With HSE06, we obtain for a Re atom occupying a P lattice site in chalcopyrite-type CuPN$_2$ (substitution level 1/10) a lattice parameter a of 4.483 Å, a c-axis length of 7.858 Å, an average of the 4 shortest interatomic distances from the doping site of 1.898 Å and a change in average atomic volume of 2.786 %.
Calculations on 3R-WSe$_2$ (space group R3m, rhombohedral) with rev-vdW-DF2 yield an elastic constant C$_{44}$ of 15.68 GPa and a Poisson's ratio (Voigt–Reuss–Hill average) of 0.212.
Calculations on a trigonal V$_3$CoNi$_2$Si$_3$(11$\bar{2}$0) slab (space group P3m1, trigonal) (t$_{film}$ = 7.4 Å) with r2SCAN yield a surface energy of 1.83 J/m^2.
Calculations on an orthorhombic Hf$_2$B$_3$(100) slab (space group Cmcm, orthorhombic) (t$_{film}$ = 6.9 Å) with r2SCAN yield an average nearest-neighbor distance of 2.057 Å, an extent of the slab's atomic coordinates along the surface normal of 5.305 Å and a shortest interatomic distance of 1.783 Å.
Calculations on monoclinic Sn$_2$TeSeO$_{10}$ (space group C2, monoclinic) with HSE06 yield an average volume per atom of 15.3 Å^3/atom.
With PET-OMat-S (machine-learned potential), we obtain for an orthorhombic CsPbI$_3$(110) slab (space group Cmcm, orthorhombic) (t$_{film}$ = 9.0 Å) a surface energy of 0.10 J/m^2.
Calculations on a slab model of the (110) surface of PdAu$_8$ (roughly 12 Å in thickness, a {100} face of the cubic parent, outermost gold substituted with copper) with PBEsol yield a vacuum work function of 4.41 eV.
Calculations on neutral interstitial Ar in trigonal La$_2$SnI$_2$ (space group P$\bar{3}$m1, trigonal) (35-site supercell, all Δμ = 0 relative to the elemental phases) with SevenNet-0+D3(BJ) (machine-learned potential) (remark: doubtful: it relaxed to a cell whose proportions differ from the given one's by over 8%) yield an E$_f$ of 0.17 eV.
Calculations on a neutral Ag-on-Cu antisite in orthorhombic Au$_4$AgCu$_2$ (space group Pbam, orthorhombic) (28-site supercell, all Δμ = 0 relative to the elemental phases) with MACE-MPA-0 (machine-learned potential) yield an E$_f$ of 0.20 eV.
With r²SCAN+SOC, we obtain for a neutral Sn self-interstitial in tetragonal Y$_5$SnTe$_4$ (space group I4/m, tetragonal) (30-site supercell, all Δμ = 0 relative to the elemental phases) (remark: doubtful: it includes the strain energy of another functional's geometry) an E$_f$ of 3.46 eV.
Calculations on a neutral Mn vacancy in orthorhombic MgMnSn$_4$ (space group Fmmm, orthorhombic) (cell size N$_{atoms}$ = 24) with HISS yield a density of states within about 0.4 eV of the Fermi energy of 0.410 states/eV per atom, a spin polarization near the Fermi level of -2.82 %, a net spin magnetization integrated over the cell of 3.587 μB and a highest spin magnetic moment among all atomic sites of 4.268 μB.
Calculations on a tetragonal SrIr$_2$Si$_2$(100) slab (space group I4/mmm, tetragonal) (t$_{film}$ = 8.2 Å) with BLYP (remark: doubtful: it includes the strain energy of another functional's geometry) yield a surface energy of 1.13 J/m^2.
With r2SCAN, we obtain for the (10-10) surface of Sc3RhCu2 (space group P-3m1) (7.8 Å film) an average nearest-neighbor distance of 2.646 Å, an extent of the slab's atomic coordinates along the surface normal of 6.515 Å and a shortest interatomic distance of 2.546 Å.
With HSE06, we obtain for a cubic Pt$_3$Al(311) slab (space group Pm$\bar{3}$m, cubic) (t$_{film}$ = 3.5 Å) (remark: doubtful: the cells may differ in a second way, such as a distortion that only some of them made, so their differences needn't come from the stated change) a vacuum work function of 5.12 eV.
Calculations on AlScSe2Te (space group Imm2, no. 44) with r2SCAN yield a mixing energy relative to Sc$_2$Se$_2$Te and Al$_2$Se$_2$Te in the Immm structure of 33.28 meV/atom.
With PET-OMat-S (machine-learned potential), we obtain for the (100) surface of Cu2GeSSe2 (space group Cmc21) (11.5 Å film) a surface energy of 0.15 J/m^2.
Calculations on Pd5Zn4Al (space group P4/mmm) with BEEF-vdW yield a density of states within about 0.2 eV of the Fermi energy of 0.392 states/eV per atom.
Calculations on Fe2B (space group I4/mcm) with PBEsol yield a magnetic moment per atom of 1.08 μB per atom. In the lab, it shows a saturation moment per atom of 1.27 μB (extrapolated to 0 K).
Calculations on a rhombohedral ScZrN$_2$(11$\bar{2}$0) slab (space group R$\bar{3}$m, rhombohedral) (t$_{film}$ = 8.0 Å) with r2SCAN yield a vacuum work function of 2.22 eV.
Calculations on a monoclinic VMo$_4$(001) slab (space group C2/m, monoclinic) (t$_{film}$ = 8.0 Å) with r2SCAN yield a vacuum work function of 3.96 eV.
With PBEsol, we obtain for monoclinic NiPd$_5$C$_2$ (space group C2, monoclinic) a calculated band-gap energy of 0.00 eV.
Calculations on a neutral Kr interstitial in Sr2FeO3 (space group Immm) (30-atom cell) with r2SCAN yield a largest atomic shift in the host crystal of 2.461 Å.
With HSE12s, we obtain for a monoclinic La$_8$PtAu$_2$(110) slab (space group C2/m, monoclinic) (t$_{film}$ = 15.0 Å) (remark: doubtful: it includes the strain energy of another functional's geometry) a surface energy of 0.80 J/m^2.
Calculations on an orthorhombic TiCoAl$_4$(010) slab (space group Amm2, orthorhombic) (t$_{film}$ = 7.8 Å) with LDA yield a vacuum work function of 4.20 eV.
Calculations on triclinic Ba$_3$SrSb$_4$H$_4$ (space group P1, triclinic) with PET-OMat-S (machine-learned potential) yield an elastic Debye temperature θ$_D$ of 186.0 K.
With r2SCAN, we obtain for a neutral Au vacancy (site 3 of 3) in tetragonal Ca$_2$MgAu$_4$Ga$_3$ (space group P$\bar{4}$m2, tetragonal) (cell size N$_{atoms}$ = 30) a density of states within about 0.4 eV of the Fermi energy of 0.424 states/eV per atom.
With PBEsol, we obtain for Cr substituting for Fe (site 2 of 2) in MnFe6Ge (space group P-6m2) (1 in 18) (remark: doubtful) a density of states within about 0.4 eV of the Fermi energy of 1.083 states/eV per atom, a spin polarization near the Fermi level of -1.87 %, a net spin magnetization integrated over the cell of 16.11 μB and a highest spin magnetic moment among all atomic sites of 2.393 μB.
With r2SCAN, we obtain for a neutral Ti-on-In antisite in cubic Ti$_6$InBi (space group Pm$\bar{3}$, cubic) (cell size N$_{atoms}$ = 32) a density of states within about 0.4 eV of the Fermi energy of 1.310 states/eV per atom.
With HSEsol, we obtain for Li5CuO4 (space group C2/m) a calculated band-gap energy of 2.70 eV.
Calculations on an In atom occupying an Au lattice site in tetragonal BaAuSn$_3$ (space group I4mm, tetragonal) (substitution level 1/5) with r²SCAN+SOC (remark: doubtful: it includes the strain energy of another functional's geometry) yield a substitution energy of 1.04 eV.
Calculations on a Ni atom occupying an Au lattice site (next to 10 Ag and 2 Au) in triclinic Au$_3$Ag$_7$ (space group P$\bar{1}$, triclinic) (substitution level 1/9) with r2SCAN yield a lattice parameter a of 4.106 Å, a lattice parameter b of 5.767 Å, a c-axis length of 7.630 Å, an average of the 12 shortest interatomic distances from the doping site of 2.839 Å and a change in average atomic volume of -1.344 %.
With r²SCAN+SOC, we obtain for Pb substituting for Ge in Ti2Ge (space group I4/mmm) (1 in 10) a density of states within about 0.4 eV of the Fermi energy of 0.940 states/eV per atom.